Task: estimate the HSE06+D3(BJ) result for C2N2Se3 (Pnma) (at 1 GPa) (remark: doubtful).
Answer: hole effective mass (harmonic mean over directions) 1.212 m_e